| compound | system | functional | remark | result |
|---|---|---|---|---|
| Au(F) alloy at 600 K | - | r2SCAN | - | free energy of segregation to grain boundaries -0.317 eV; segregation energy at the deepest site -0.202 eV; volume added per dissolved atom -5.256 Å³ |
| tetragonal MoO2(001) contact on rhombohedral NaYS2(10-14) | - | r2SCAN+rVV10 with HSE06 band edges | this method failed a lab check: a barrier's change between two metals on one substrate | electron barrier 1.61 eV; hole barrier 1.57 eV |
| amorphous Si0.9Dy0.1O1.19N0.51 on 4H-SiC | - | r2SCAN with hybrid band edges | a learned potential made the glass; this method failed a lab check: barrier for electrons; 4f levels left out | electron barrier 2.105 eV |
| cubic YP(100) on top of cubic SiC2N4(100) | - | r2SCAN+rVV10 | - | shortest distance across 2.17 Å |
| cubic LaSn3(110) on top of chalcopyrite-type CuPN2(110) | - | r2SCAN+rVV10 | - | shortest distance across 2.15 Å; interface dipole -1.96 eV |
| Ir(111)/YF3(001) (β-YF3 type) interface | - | r2SCAN+rVV10 with HSE06 band edges | - | electron barrier 5.10 eV |
| Pm-3m TmAu(111) on R-3m Sb2Te3(0001) | - | r2SCAN+rVV10 | this method failed a lab check: work of separation | work of separation 2.33 J/m² |
| Mo(110)/B-terminated TiB2(0001) (aluminium diboride type) interface | - | r2SCAN+rVV10 | - | work of separation 6.43 J/m²; work of adhesion (at most twice the metal's surface energy) 6.43 J/m²; contact angle 25 degrees; spacing 1.69 Å |
| a-Hf0.8Ba0.2O1.8/InP | - | r2SCAN | a learned potential made the glass; this method failed its lab check | insulator density 7.847 g/cm³; insulator's optical permittivity 3.742 |
| C2/m SrBi2O4(100) on P41212 SiO2(100) | - | r2SCAN+rVV10 | - | shortest distance across 1.60 Å |
| trigonal SiTe2(0001) on top of hexagonal LaCu2(0001) | - | r2SCAN+rVV10 | - | work of separation 1.93 J/m²; shortest distance across 3.06 Å; contact potential 2.27 eV |
| ZrGa on 6H-SiC(0001) | - | r2SCAN | - | interface energy 1.78 J/m² |
| cubic AlAs(110) on a tetragonal Ga2AsP(100) [zincblende (110)] substrate | - | r2SCAN+rVV10 | not checked against measurements | valence offset (film less substrate) -0.30 eV; conduction offset (film less substrate) -0.02 eV |
| cubic Ca(110) contact on monoclinic ScAl3N4(010) [wurtzite (11-20)] | - | r2SCAN+rVV10 with HSE06 band edges | this method failed a lab check: a barrier's change between two metals on one substrate | electron barrier 2.03 eV; hole barrier 3.01 eV |
| crystalline Mo3Cr/a-HfO2 | - | r2SCAN | a learned potential made the glass; this method failed its lab check | effective work function 4.155 eV |
| cubic NaF(100) on a cubic ScAuSn(100) substrate | - | r2SCAN+rVV10 with HSE06 band edges | - | valence offset (film less substrate) -7.52 eV; conduction offset (film less substrate) 1.16 eV |
| tetragonal NbP(001) contact on tetragonal AgLaOS(001) | - | r2SCAN+rVV10 with HSE06 band edges | this method failed a lab check: a barrier's change between two metals on one substrate | electron barrier -0.03 eV; hole barrier 2.43 eV |
| amorphous La0.6Al0.4O1.5 on GaAs | - | r2SCAN | a learned potential made the glass; this method failed its lab check | insulator density 5.110 g/cm³; insulator's optical permittivity 3.589 |
| orthorhombic GeS(001) on a tetragonal CsAuCl3(112) substrate | - | r2SCAN+rVV10 with HSE06 band edges | - | valence offset (film less substrate) 0.95 eV; conduction offset (film less substrate) 1.80 eV |
| bct In(101) on top of trigonal NiTe2(0001) | - | r2SCAN+rVV10 | - | work of separation 0.81 J/m²; shortest distance across 3.08 Å; contact potential -0.69 eV |
| crystalline ScZrN2/a-Al2O3, interfacial oxygen 2 nm⁻² | - | r2SCAN | a learned potential made the glass; this method failed its lab check | effective work function 4.296 eV |
| rhombohedral Bi2Te3(0001) on top of rhombohedral LaAlO3(01-12) | - | r2SCAN+rVV10 | - | shortest distance across 2.05 Å |
| orthorhombic Sr2Ge(010) on top of rhombohedral KNdTe2(0001) | - | r2SCAN+rVV10 | - | work of separation 0.42 J/m²; shortest distance across 3.26 Å; interface dipole 2.23 eV |
| orthorhombic MgB7(011) on top of rhombohedral GeTe(11-20) | - | r2SCAN+rVV10 | - | work of separation 1.37 J/m²; shortest distance across 2.13 Å; interface dipole 0.26 eV |
| Ir3Pb/a-Al2O3 | - | r2SCAN | a learned potential made the glass | work function of the parted electrode 4.133 eV; unrelaxed work of separation 0.457 J/m² |
| Ge on (001)-oriented Si0.25Ge0.75 with Pb occupying Ge or Si lattice sites at the interface | 1.59×10¹⁴ per cm² | HSE06 | the alloy is an ordered stand-in | energy relative to the main interface site (in place of Si, in the interior of Si0.25Ge0.75) 0.02 eV; energy relative to the main interface site (in place of Ge, in the first atomic layer of Ge) 0.01 eV; energy relative to the main interface site (in place of Ge, in the second atomic layer of Ge) 0.00 eV; energy relative to the main interface site (in place of Ge, in the interior of Ge) 0.01 eV |
| Pt3Pb on diamond(001) | - | r2SCAN with HSE06 band edges | this method failed its lab check | electron barrier 4.32 eV; hole barrier 0.97 eV |
| monolayer PtSe2 on Re(0001) | - | r2SCAN+rVV10 with HSE06 band edges | this method failed a lab check: a barrier's change between two contacts, against spectra | electron barrier 1.023 eV; hole barrier 0.718 eV |
| crystalline Ti3HfN4/a-Al2O3 | - | r2SCAN with HSE06 band edges | a learned potential made the glass; doubtful | hole barrier 5.096 eV |
| crystalline TiZrN2/a-Al2O3 | - | r2SCAN | a learned potential made the glass | work function of the parted electrode 2.419 eV; unrelaxed work of separation 1.501 J/m² |
| orthorhombic LaRhO3(100) on top of cubic SiGe(110) | - | r2SCAN+rVV10 | - | work of separation 2.80 J/m²; shortest distance across 1.67 Å; interface dipole -0.89 eV |
| Ge on (001)-oriented Si0.25Ge0.75 with As occupying Ge or Si lattice sites at the interface | 0.79×10¹⁴ per cm² | r2SCAN | the alloy is an ordered stand-in | segregation energy (from the interior of Si0.25Ge0.75) 0.00 eV; segregation energy (from the interior of Ge) -0.01 eV |